## hexagonal PtCo3 [P-6m2]
PET-OMat-S (machine-learned potential) results
volume: 12.4 Å³ per atom

## cubic HfTi3O [Pm-3m]
r2SCAN+rVV10 results
volume: 14.9 Å³ per atom

## monoclinic CaSr5O6 [C2/m], -3% biaxial strain in the (010) plane, other dimensions held
DFT-LDA results
calculated minimum direct band gap: 3.118 eV

## Mg2Au2Ga [Immm]
HSE06 hybrid DFT results
electronic density of states near the Fermi level (within about 0.2 eV): 0.233 states/eV per atom